DFT results

When titanium orthosilicate (space group Cmmm, No. 65) (on the lattice of GeSiO4) is calculated with PBEsol, the calculated minimum direct band gap is 1.109 eV.
We ran r2SCAN on Pb3Hg3S2Te4 (space group P3m1) (on the lattice of Cd3Hg3S2Te4) and found that its mean NN distance is 2.769 Å and its average nearest-neighbor distance at the 4-coordinate Pb site is 2.941 Å.
When TeAsI (space group C2/m) is calculated with LAK, the hole effective mass (harmonic mean over directions) is 0.899 m_e.
When Ni4SnSiO8 (space group F-43m, No. 216) (spins parallel) is calculated with PBEsol, the atomic volume is 10.1 A^3/atom.
We ran HSE06 on AgPbSeF (space group P4/nmm) (-2% biaxial strain in the (001) plane) and found that its calculated band gap Eg is 2.00 eV.
When Ba2Sr2TiGeS8 (space group Pm) is calculated with r2SCAN (remark: doubtful), the hole effective mass (harmonic mean over directions) is 1.224 m_e.
We ran LDA on manganese diboride (space group P6/mmm, No. 191) (remark: not the ground state) and found that its lowest ω_opt(Γ) (< 0 if imaginary) is 397.9 cm-1.
When BaSrFeSbO6 (space group F-43m) is calculated with r2SCAN (remark: doubtful), the hole effective mass (harmonic mean over directions) is 0.666 m_e.